Calculated properties

Task: estimate the BEEF-vdW result for monoclinic SnCsF$_{2}$Br(010) (space group Cm) (film thickness 7.1 Å) (remark: doubtful: it includes the strain energy of another functional's geometry).
Answer: surface energy per unit area 0.15 J m-2

Task: estimate the DFT-HSE06 result for Cu$_\text{Co}$ (8-fold site) in hexagonal Co$_{5}$Si$_{3}$ (space group P6$_{3}$/mcm) (on 1 of 20 sublattice sites) (remark: doubtful: the cells may be in different spin or electronic states, so their differences needn't come from the stated change).
Answer: substitution energy E$_{sub}$ 1.43 eV

Q: What does DFT-PBEsol give for a neutral Rh-on-Ge antisite (site 1 of 2) in BaCaRh2Ge2 (space group P4mm) (24-atom cell, from the pure elements)?
A: The defect formation enthalpy ΔH$_{f}$ is 1.89 eV.

Task: estimate the optPBE-vdW result for rhombohedral GaCs$_{3}$F$_{6}$ (space group R$\bar{3}$).
Answer: computed minimum vertical band gap 6.152 eV

Task: estimate the DFT-PBEsol result for Nb4CoRu3Al2 (space group C2).
Answer: density of states N(E) averaged over approximately E$_{F}$ ± 0.4 eV 0.895 states/eV per atom and Γ-point frequency of the computational cell's topmost phonon branch 399.3 cm^-1

Task: estimate the MACE-MPA-0 (machine-learned potential) result for neutral Va$_\text{Sn}$ (7-fold site) in cubic Sn$_{7}$Co$_{3}$ (space group Im$\bar{3}$m) (40-atom host supercell, Co-rich regime).
Answer: defect formation enthalpy ΔH$_{f}$ 0.18 eV

Q: What does DFT-HSE06 give for Mn$_\text{Rh}$ (12-fold site) in monoclinic Ga$_{4}$CuRh$_{3}$ (space group C2/m) (on 1 of 12 sublattice sites)?
A: The density of states N(E) averaged over approximately E$_{F}$ ± 0.4 eV is 0.242 states/eV per atom, the spin polarisation of the electronic states near the Fermi level is -1.31 %, the net spin magnetic moment per cell is 3.81 μ_B and the maximum local spin moment is 4.111 μ_B.

Q: What does DFT-r2SCAN give for neutral Cu$_\text{Al}$ in tetragonal Al$_{2}$CuCr (space group P4/mmm) (32 atoms per supercell)?
A: The density of states N(E) averaged over approximately E$_{F}$ ± 0.4 eV is 0.471 states/eV per atom, the spin polarisation of the electronic states near the Fermi level is 16.41 %, the net spin magnetic moment per cell is 21.38 μ_B and the maximum local spin moment is 2.836 μ_B.

Q: What does DFT-HSE06 give for orthorhombic Al$_{3}$Ru$_{6}$Nb$_{2}$Ti(001) (space group Immm) (film thickness 6.5 Å) (remark: doubtful)?
A: The density of states N(E) averaged over approximately E$_{F}$ ± 0.2 eV is 0.399 states/eV per atom.

Q: What does DFT-r2SCAN give for trigonal Ta$_{2}$N(10$\bar{1}$1) (space group P$\bar{3}$1m) (film thickness 13.4 Å)?
A: The density of states N(E) averaged over approximately E$_{F}$ ± 0.2 eV is 0.483 states/eV per atom.

Q: What does PBE0 give for neutral Va$_\text{La}$ in orthorhombic TaLaN$_{2}$O (space group Pbcm) (40 atoms per supercell) (remark: doubtful: the k-mesh, or the interpolation on it, may be too coarse)?
A: The computed occupied-unoccupied gap is 0.920 eV.

Q: What does PET-OMat-S (machine-learned potential) give for triclinic ordered Cs$_{0.75}$Rb$_{0.25}$Se$_{3}$ (space group P1)?
A: The compression modulus is 8 GPa.

Q: What does DFT-r2SCAN give for tetragonal SnAg$_{4}$Sb (space group P4/mmm)?
A: The V/N is 20.4 Å³ per atom.

Task: estimate the DFT-PBEsol result for Ba4Ag2N (space group P21/m).
Answer: E$_{form}$ -0.28 eV per atom

Task: estimate the optPBE-vdW result for orthorhombic LaBa$_{3}$O$_{4}$ (space group Pmn2$_{1}$).
Answer: density of states N(E) averaged over approximately E$_{F}$ ± 0.4 eV 0.451 states/eV per atom

Q: What does DFT-r2SCAN give for the (101) surface of In2AlTe4 (space group I-42m) (11.3 Å film)?
A: The surface energy per unit area is 0.24 J m-2.

Task: estimate the HISS result for neutral Va$_\text{In}$ in orthorhombic In$_{2}$AgSr (space group Cmcm) (32 atoms per supercell).
Answer: density of states N(E) averaged over approximately E$_{F}$ ± 0.4 eV 0.327 states/eV per atom

Task: estimate the DFT-PBEsol result for trigonal Cu$_{5}$Ni (space group P$\bar{3}$m1).
Answer: E$_{form}$ 0.00 eV per atom

Q: What does DFT-r2SCAN give for orthorhombic PtLaMg$_{2}$ (space group Cmcm)?
A: The θ$_{D}$ from elastic constants is 245.3 K.

Q: What does SCAN+rVV10 give for tetragonal AlPdRhZr(100) (space group I$\bar{4}$m2) (film thickness 6.2 Å)?
A: The density of states N(E) averaged over approximately E$_{F}$ ± 0.2 eV is 0.677 states/eV per atom.

Task: estimate the HSE06+D3(BJ) result for Li$_\text{Zn}$ in tetragonal ordered Cd$_{0.5}$Zn$_{0.5}$I$_{2}$ (space group P$\bar{4}$m2) (on 1 of 4 sublattice sites).
Answer: computed widest band gap in the vicinity of the Fermi level 3.249 eV and computed occupied-unoccupied gap 0.000 eV

Q: What does rVV10 give for rhombohedral VP$_{2}$S$_{6}$ (space group R3)?
A: The lowest zone-centre optic mode frequency (negative when imaginary) is -373.3 cm^-1.

Task: estimate the optPBE-vdW result for monoclinic Ba$_{4}$SbI$_{5}$(100) (space group C2/m) (film thickness 10.1 Å).
Answer: computed minimum vertical band gap 1.544 eV

Task: estimate the DFT-HSE06 result for hexagonal IrRu$_{5}$(10$\bar{1}$0) (space group P$\bar{6}$2m) (film thickness 4.0 Å) (remark: doubtful).
Answer: density of states N(E) averaged over approximately E$_{F}$ ± 0.2 eV 1.002 states/eV per atom

Q: What does DFT-HSE06 give for Al$_\text{As}$ in tetragonal CdAs$_{2}$ (space group I4$_{1}$22) (on 1 of 16 sublattice sites) (remark: doubtful: the run may have ended in a false, metastable or unconverged electronic or spin state)?
A: The computed occupied-unoccupied gap is 0.000 eV.

Task: estimate the DFT-HSE06 result for In$_\text{Mg}$ in hexagonal AlMgB$_{4}$ (space group P6/mmm) (on 1 of 4 sublattice sites).
Answer: density of states N(E) averaged over approximately E$_{F}$ ± 0.4 eV 0.074 states/eV per atom

Q: What does DFT-PBEsol give for tetragonal AuPtBaAsSb (space group P4/nmm)?
A: The density of states N(E) averaged over approximately E$_{F}$ ± 0.4 eV is 0.330 states/eV per atom.

Task: estimate the DFT-r2SCAN result for the (110) surface of Cs2ThH2S4 (space group P-1) (13.1 Å film).
Answer: valence band maximum below the vacuum level 4.90 eV

Q: What does DFT (LDA) give for trigonal VW$_{3}$S$_{4}$Te$_{4}$ (space group P3m1) (remark: doubtful)?
A: The density of states N(E) averaged over approximately E$_{F}$ ± 0.4 eV is 0.273 states/eV per atom.

Q: What does DFT-r2SCAN give for monoclinic Zr$_{4}$BTe$_{4}$ (space group C2/m) (remark: doubtful: it includes the strain energy of another functional's geometry)?
A: The E$_{form}$ is -1.04 eV per atom.

Task: estimate the HSE12 result for Hf$_\text{Bi}$ in alpha-FeBiO$_{3}$ (on 1 of 6 sublattice sites).
Answer: net spin magnetic moment per cell 1 μ_B

Task: estimate the rMS-RPBEl result for Hg$_\text{In}$ in cubic InKCs$_{2}$Cl$_{6}$ (space group Fm$\bar{3}$m) (on 1 of 4 sublattice sites) (remark: doubtful: it includes the strain energy of another functional's geometry).
Answer: substitution energy E$_{sub}$ 3.95 eV